Calculated properties

rutile SnO2, Sn-site Cd (Cd_Sn), charge 0, spin 1, about D2h symmetry, nucleus: Sn with 6 O at 2.05 to 2.07 Å, 2.05 Å from the atom with the most spin, mean of 8 alike by HSE06 (remark: the isotropic part lacks core polarization) → principal ¹¹⁹Sn hyperfine value (smallest in size) 82.0 MHz, principal ¹¹⁹Sn hyperfine value (middle in size) 85.7 MHz, principal ¹¹⁹Sn hyperfine value (largest in size) 86.5 MHz